| crystal | case | functional | remark | defect formation energy in charge state +2 [eV] | defect formation energy in charge state +1 [eV] | defect formation energy in charge state 0 [eV] |
|---|---|---|---|---|---|---|
| missing O atom near the interface of SiO2 with 4H-SiC(1-100) | 4.4 Å into the amorphous SiO2 from interface 1, at a site bonded to 2 Si, Fermi level at the VBM of 4H-SiC, against O2 molecules | DFT-HSE06 | one site in one model; not checked against measurements | 3.78 | 4.97 | 5.00 |